{"formula": "tetragonal Ag12Ga3Sn", "sg": "P4/mmm", "case": "Li_Ga (site 2 of 2), on 1 of 6 sublattice sites", "xc": "DFT (LDA)", "remark": "doubtful: it includes the strain energy of another functional's geometry", "substitution energy [eV]": -0.6}
{"formula": "Zr2InAl", "sg": "P4/mmm", "case": "(110) surface, 4.3 Å film", "xc": "DFT (r2SCAN)", "mean distance to the nearest neighbour [Å]": 2.895, "distance between the film's outermost nuclei [Å]": 2.192, "shortest distance between two atoms [Å]": 2.782}
{"formula": "tetragonal SrAg2GaS4", "sg": "I-42m", "case": "(100) face, slab thickness = 6.7 Å", "xc": "DFT (r2SCAN)", "work function [eV]": 6.3}
{"formula": "AgIn8", "sg": "I4/mmm", "xc": "HSE03", "calculated band gap [eV]": 0.0}